compound  symmetry  system  functional  density of states within about 0.2 eV of the Fermi level [states/eV per atom]  mean Fermi velocity [10⁵ m/s]  spin polarisation near the Fermi level [%]  largest spin moment on one atom [μB]  energy relative to the unstrained cell [meV/atom]  uniaxial stress, positive in tension [GPa]
CoNi2Cu  P2/m  -0.8% [010] uniaxial strain  PBEsol  1.305  2.393  -71.87  1.631  0.634  -2.398